[r2SCAN meta-GGA] reduced-density amorphous InGaZnO4 (ρ = 4.75 g cm⁻³), In atom (neighbours O at 2.07, 2.13, 2.13, 2.17 and 2.17 Å; nearest metal Ga at 2.98 Å; 4.66 Å from the defect) at an O vacancy holding one H (charge 0; as H on metal; the missing O was bonded to 2 Ga and 1 Zn; nearest metals Zn at 1.7 Å, Ga at 1.7 Å, Ga at 2.7 Å, Ga at 3.6 Å and In at 3.8 Å) (remark: not checked against measurements; a learned potential made the glass; it may ionize in a larger cell; this method's Ga and In couplings were 30 to 70% too small in two measured radicals; the isotropic part lacks core polarization; this form is never the stable one in HSE06): isotropic hyperfine parameter a for In-115 = 135 MHz, smallest-magnitude principal value of the ¹¹⁵In hyperfine tensor = 133 MHz, principal hyperfine parameter Aii of ¹¹⁵In (second largest in magnitude) = 135 MHz, largest-magnitude eigenvalue of the In-115 hyperfine matrix = 136 MHz
[r²SCAN+rVV10//rev-vdW-DF2] the reaction NbCp(CO)* → Nb(Cp)* + CO* on Si-terminated NbSi2(10-12) (remark: this method puts whole depositions too far uphill; the surface itself rearranges): reaction energy for separately adsorbed reactants and products = -0.20 eV
[r²SCAN+SOC + Boltzmann transport with a constant mean free path] La2B3Cl in P-6m2, r2SCAN structure (remark: the same calculation in r2SCAN missed its lab check; the mean Hall coefficient's sign depends on the scattering that is assumed): ordinary RH (B ∥ a, B → 0, 295 K) = -2.22 ×10⁻¹⁰ m³/C, ordinary Hall coefficient R0 in the low-field limit (T = 295 K, H ∥ c, negative for electrons) = -4.45 ×10⁻¹⁰ m³/C, direction-averaged ordinary low-field Hall coefficient RH at 295 K (negative for electrons) = -2.96 ×10⁻¹⁰ m³/C
[HSE06 ΔSCF on r²SCAN+rVV10 geometries] β-Si3N4(0001) with 6.0 NH2 and 6.0 NH per nm², Hf atom (in Br3Hf; bonded to 3 Br, and to 4 N of the surface) of the adsorbed product of the step N-H* + HfBr4 → N-HfBr3* + HBr, coverage 0.67 per nm² (remark: its lab check passed, but had no case like this; its calibration, in a metal, may not carry over; the product may have lower forms; less sure, as electrons probably drifted into a level that the hole pulls down; less sure for a transition metal in a compound): BE(Hf 4f7/2) relative to E_vac of the surface prior to adsorption (single-line experimental calibration) = 20.26 eV
[r²SCAN+rVV10] one V atom on free-standing monolayer 1T-SnS2 with one S vacancy in the upper face, at the transition state for passing through: sheet distortion energy (E_dist) = 1.40 eV
[HSE06+D3(BJ)] O dangling bond (backed by two Hf) with Cl in place of the O near the interface of amorphous HfO2 on monolayer WSe2, at a depth of 1.5 Å in amorphous HfO2 from interface 1 (remark: one site in one model): M_tot (spin) for charge state 0 = 0.00 Bohr magnetons, minimum bond length at the Cl atom (Cl–Hf bond), charge state 0 = 2.55 Å, IAO charge of the Cl atom, charge state 0 = -0.32 e
[ωB97M-V/C-PCM//B3LYP-D4] breaking of the silicon-silicon bond in SiH2(OH)-SiF3 (a molecular model of silicon) by the HF2⁻ ion in water, with 3 extra explicit water molecules and 1 M etchant, via an associative route (remark: this method missed its lab check): free energy of the pre-reaction complex with respect to the isolated reactants at 25 °C = 4.4 kJ/mol, first transition-state free energy referenced to the reactants at infinite separation (silicon–fluorine bond formation, 25 °C) = 20.5 kJ/mol, relative free energy ΔG of the adduct IM1 at 25 °C (separated reactants taken as zero) = -1.0 kJ/mol, ΔG(TS2, Si–Si cleavage) vs. separated reactants at 25 °C = 6.4 kJ/mol, ΔG of the second intermediate vs. separated reactants (bond broken, new group bound to the center, 25 °C) = -4.5 kJ/mol, free energy of the third transition state (Si–F bond forming, hydrogen transfer) with respect to the isolated reactants at 25 °C = 11.6 kJ/mol
[optB88-vdW//rev-vdW-DF2] Langmuir–Hinshelwood step acac(a) + NH3(a) → Hacac(a) + NH2(a) over Ir(111), Hacac: acetylacetone (enol), acac: acetylacetonate (remark: the same calculation in rev-vdW-DF2 missed its lab check): activation energy relative to the separately adsorbed reactants = 1.04 eV
[rev-vdW-DF2//r²SCAN+rVV10] otherwise clean Si(001)-2×1, strained by +3.0% in its plane, reaction BH2* → BH* + H* (decomposition of an adsorbed fragment; the group's H moves to a surface Si atom that is three or more bonds from its site, and its B atom bonds to a surface Si atom that is two bonds from its site) at the two atoms of one dimer (Si-BH2 and Si-H), 2.51 nm² cell (remark: r2SCAN+rVV10 missed its lab check on barriers; a bare dimer is flat rather than buckled in some state; a spin crossing wasn't calculated; on this stretched face a flat dimer may be lower; the surface rearranged as it relaxed): activation energy Ea = 2.07 eV
[r2SCAN meta-GGA] Ir-site Cl at the [1-10] symmetric tilt Σ3 (112) grain boundary in CsCl-type IrAl, solute coverage of one atom per 0.88 nm² (remark: not checked against measurements): Rice-Wang ΔW_sep per solute, no solute migration to a better surface site after cleavage (< 0 embrittling) = -5.13 eV, change in ideal work of separation per area, solute remaining where cleavage leaves it = -0.94 J m-2, free surface segregation energy E_seg (bulk IrAl substitutional reference, solute not moved from its as-cleaved site, exothermic negative) = -6.65 eV
[r2SCAN meta-GGA] polar orthorhombic (Pca21) HfO2 with Si on 12.5% of the cation sites, with the dopants filling adjacent cation planes in turn, normal to the polar phase's a axis, stress-free, Hf28Si4O64 cell: average low-frequency dielectric constant at constant strain = 22.6, clamped static relative permittivity along a (long axis) = 18.5, static relative permittivity εr along the b axis at constant strain = 23.9, clamped static relative permittivity along the polar axis c = 25.5
[LAK] an O vacancy in a stack of amorphous Al2O3 between TaN(001) electrodes, 1.9 Å from the electrode's outer plane at interface 1, at a site bonded to 2 Al + 1 Ta, 8.0×10¹³ per cm² (remark: one site in one model; includes a wider rearrangement of the stack; not checked against measurements): E_form (EF = electrode Fermi level, μ referenced to molecular O2) = 5.97 eV, E(O moved to nearer interface) − E(O at this site) = 0.57 eV
[r2SCAN meta-GGA] In-Ga-Zn oxide (amorphous, 1:3:2 metal atomic ratio), Ga atom (bonded to 5 O; 2.76 Å from the defect) at interstitial H (charge +1; as a hydroxyl; nearest metals Zn at 2.4 Å, Zn at 2.5 Å, Ga at 2.6 Å, Zn at 2.7 Å and In at 2.7 Å) (remark: not checked against measurements; a learned potential made the glass; without the cell's charged background, about 0.2 eV higher per unit of positive charge; with the core hole its sign may differ): initial-state contribution to the Ga 1s binding energy shift from the average over Ga atoms in the defect-free film = 0.45 eV, initial-state Ga 1s core-level shift (CLS) from the same atom's binding energy in the pristine structure = 0.11 eV
[LAK on r²SCAN geometries] In-Ga-Zn oxide (amorphous, 2:1:1 metal atomic ratio), O atom (bonded to 2 In and 1 Zn; 3.76 Å from the defect) at an O vacancy holding one H (charge -1; as H on metal; the missing O was bonded to 2 In and 2 Zn; nearest metals Zn at 1.5 Å, Zn at 2.1 Å, In at 2.5 Å, In at 2.5 Å and In at 2.9 Å) (remark: such values missed their lab check; a learned potential made the glass; it may ionize in a larger cell; metals trap two of the electrons, and in HSE06 such forms are almost never as stable as charge +1; includes a lasting rearrangement of the glass): NQCC C_Q for ¹⁷O = 2.67 MHz
[r²SCAN + transition-state theory with a kT/h prefactor] Si dangling bond back-bonded to three Si atoms near the HfO2/Si(001) interface, 0.7 Å into the Si from interface 2, the lower (001) face of Si against HfO2, total charge 0, reaction: Si-H → bare Si + H in a nearby bond (remark: one path at one site in one model; the products have a lower arrangement; the same calculation in HSE06 missed its lab check): decadic logarithm of the ZPVE-corrected rate constant of the reverse reaction in s⁻¹ at 125 °C = 7.1, decadic logarithm of the ZPVE-corrected rate constant of the reverse reaction in s⁻¹ at 400 °C = 9.7
[r²SCAN + defect scattering theory] titanium disilicide in Fddd, point defect W(Ti), cell axes in order of increasing length a, b, c (remark: not checked against measurements): Δρ0,avg/c in the dilute limit = 5.73 μΩ cm per at.%, specific residual resistivity along the a axis (dilute limit) = 5.55 μΩ cm per at.%, b-axis residual resistivity per atomic percent in the dilute limit = 5.54 μΩ cm per at.%, c-axis residual resistivity per atomic percent in the dilute limit = 6.09 μΩ cm per at.%
[r²SCAN on r²SCAN+rVV10 geometries] clean (10-10) surface of AlN, N atom (bonded to 2 C and Si, and to Al of the surface; one of 2 alike) of intact adsorbed SiH(NMe2)3, at a coverage of 1.08/nm² (remark: at best metastable, as a reacted form is lower): ground-state q_Bader(N) = -1.59 e, QTAIM charge of N in the presence of the core hole, including the hole's charge = -1.37 e, increase in the adsorbate's Bader electron population with the core hole (an overestimate of the charge transfer) = 0.15
[LAK on r²SCAN geometries] In-Ga-Zn oxide (amorphous, 1:3:6 metal atomic ratio), O atom (bonded to 4 Zn at 1.90 to 2.03 Å), pristine structure from quench run 4 (remark: such values missed their lab check; a learned potential made the glass): NQCC C_Q for ¹⁷O = -2.35 MHz
[RPBE//r²SCAN+rVV10] fluorinated wurtzite ZnO(10-10), with 11.9 F per nm², ligand transfer F* + GaCl3 → Cl* + GaFCl2, which hands Cl to a top Zn atom (originally bonded to 4 F and 1 O), 1.34 nm² cell (remark: r2SCAN+rVV10 missed its lab check on barriers; a higher saddle may lie on the way; a lower path may exist; a surface atom is also pulled from its site; the barrier may be largely the molecule's release from another site; the surface is metastable, as it has a lower form): barrier height measured from the adsorbed state = -0.07 eV, transition-state energy relative to the separated reactants = 0.65 eV, reverse reaction barrier with the products still adsorbed = 0.42 eV
[r²SCAN+rVV10 with PBEsol's Born charges and ε∞] rutile TiO2 with 6 Zr for Ti in 8 formula units, one quasi-random cell, stress-free, space group Cm, the ideal rutile cell's axes a ≤ b, single domain at 0 K and fixed strain (remark: this method missed its lab check; the cell is polar, so this may be a frozen ferroelectric's response; undoped rutile TiO2 comes out much too soft): smallest principal value of the zero-frequency dielectric tensor = 34.8, middle eigenvalue of the static dielectric tensor = 45.0, largest eigenvalue of the static dielectric tensor = 59.4
[PBEsol (partly with r²SCAN force constants) + T-matrix and Boltzmann transport] indium phosphide, point defect Pb(In), defects of charge +1 at 1 × 10²⁰ cm⁻³, no scattering by free electrons or holes (remark: the same calculation in r2SCAN missed its lab check on dopants that give free carriers): LTC at 300 K with the defect modelled solely by its mass difference ΔM = 24.8 W/mK
[ωB97M-V/SMD//B3LYP-D4] breaking of the silicon-silicon bond in Si(SiH3)2F-SiH3 (a molecular model of silicon) by the OH⁻ ion in water, extra explicit waters: 3, etchant: 1 M, mechanism: associative, path: alternative to the lowest found (remark: this method missed its lab check): overall free-energy barrier ΔG‡ (25 °C, largest climb from the reactants or any earlier minimum) = 29.2 kJ/mol
[ωB97M-V//ωB97X-D3(BJ)] gas-phase dissociative ionization e⁻ + Ru(EtCp)Me(CO) → Ru(EtCp)(CO) + CH3⁺ + 2 e⁻ (remark: not checked against measurements): thermodynamic threshold (T = 0 K) = 12.26 eV
[r²SCAN+rVV10] zinc blende Al0.83Sc0.17N doped with 12.5% In on the cation sites, zero external stress, random alloy modelled by one Al34Sc8In6N48 SQS: effective coordination number around Al = 4.0, average bond distance of Al to its bonded neighbors = 1.907 Å, effective coordination number around Sc = 4.0, average bond distance of Sc to its bonded neighbors = 2.068 Å, effective coordination number around In = 4.0, average bond distance of In to its bonded neighbors = 2.125 Å
[LAK on r²SCAN geometries] amorphous In-Ga-Zn oxide (In:Ga:Zn = 1:1:4), Ga atom (bonded to 4 O; to 5 O without the defect; 2.01 Å from the defect) at an O vacancy (charge 0; the missing O was bonded to 1 In, 1 Ga and 1 Zn; nearest metals In at 1.9 Å, Zn at 2.0 Å, Ga at 2.0 Å, Zn at 3.2 Å and Zn at 3.3 Å) (remark: such values missed their lab check; a learned potential made the glass; it may ionize in a larger cell): ⁷¹Ga quadrupole coupling C_Q (eQV_zz/h) = -12.1 MHz
[HSE06 hybrid DFT] O vacancy near the SiO2/4H-SiC(11-20) interface, site in the amorphous SiO2 film, 0.6 Å off interface 1, CN = 2 (Si) (remark: one site in one model): M_tot (spin) for charge state +1 = 1 Bohr magnetons, shortest Si-Si distance across the vacancy in charge state +1 = 2.73 Å, largest Hirshfeld atomic magnetic moment, on Si, in charge state +1 = 0.22 Bohr magnetons
[PBEsol + non-self-consistent spin-orbit coupling on rescaled r²SCAN geometries] molybdenum disilicide in I4/mmm, isolated 0.91 nm thick (110) slab, 4 monolayers, 300 K, transport along [1-1-1] (remark: not checked against measurements): ballistic-limit G/W (chemical potential shift Δμ = -0.2 eV) = 6.61 G₀/nm, ballistic-limit G/W (chemical potential shift Δμ = -0.1 eV) = 5.65 G₀/nm, ballistic-limit G/W (chemical potential shift Δμ = +0.1 eV) = 4.56 G₀/nm, ballistic-limit G/W (chemical potential shift Δμ = +0.2 eV) = 5.11 G₀/nm
[r²SCAN+rVV10 with HSE06 band edges] gallium antimonide, point defect Si(i), dopant-favourable growth limit, μ_Si − μ_Si(elemental) = 0 eV (remark: an unsure finite-size correction; a lower state may be missing; not checked against measurements): E_form at the VBM (q = +2) = 2.52 eV, E_form at the VBM (q = +1) = 3.07 eV, E_form at the VBM (q = 0) = 3.71 eV, E_form at the VBM (q = -1) = 4.57 eV, formation energy ΔEf with the Fermi level at the center of the bandgap = 3.40 eV
[ωB97M-V/SMD//B3LYP-D4] aqueous Sn-O scission with HF as the etching species (Sn(OH)3-OSn(OH)3 cluster for SnO2), extra explicit H2O: 4, etchant: 1 mol/L, path: alternative to lowest found, mechanism: metal binds incoming group first (remark: this method missed its lab check; the metal has fewer neighbors than in many solids, so may react far more easily than its film; the metal may hold too few waters; ωB97M-V's barriers on metals are below measured ones; forms with a further bridge, which can be much lower, were left out): overall free-energy barrier ΔG‡ (25 °C, largest climb from the reactants or any earlier minimum) = 59.9 kJ/mol
[DFT-LDA] Nd-doped wurtzite AlN with Nd on 4.17% of cation sites, cell and ions relaxed to zero stress, one Al46Nd2N48 SQS cell, single ferroelectric domain (remark: not checked against measurements): second-order elastic constant C11 = 365 GPa, second-order elastic constant C12 = 141 GPa, second-order elastic constant C13 = 115 GPa, second-order elastic constant C33 = 347 GPa, second-order elastic constant C44 = 104 GPa
[ωB97M-V/SMD//B3LYP-D4] second transition state in the aqueous cleavage of the Zr-O bond of Zr(OH)3-OSi(OH)3 (a cluster model of a silicate of Zr) by H2O2 (keeping its O-O bond), 3 further explicit waters, etchant at 1 mol/L, a path on which the metal first binds the new group; at this point: 3 H transfers: Wiberg bond index of the Zr–O bond to the leaving group = 0.65, IAO net charge q(Zr) of the central atom = 1.72 e, q_IAO(leaving O) = -0.99 e
[ωB97M-V/C-PCM//B3LYP-D4] aqueous-phase Si–Ge bond scission by OH⁻ in the Si(OSiH3)2(GeH3)-GeH3 model cluster for SiGe under native oxide, with 3 extra explicit water molecules and 1 M etchant, via an associative route (remark: this method missed its lab check): free energy of the pre-reaction complex with respect to the isolated reactants at 25 °C = 48.5 kJ/mol, Gibbs energy of activation for TS1 measured from the separated reactants (Si-O formation and H transfer, 25 °C) = 35.3 kJ/mol, relative free energy ΔG of the adduct IM1 at 25 °C (separated reactants taken as zero) = -12.0 kJ/mol, ΔG of the second intermediate vs. separated reactants (bond broken, new group bound to the center, 25 °C) = -49.1 kJ/mol, Gibbs free energy of TS3 (H transfer) relative to the separated reactants at 25 °C = -36.0 kJ/mol, Gibbs free energy of the product complex relative to the separated reactants at 25 °C = -116.2 kJ/mol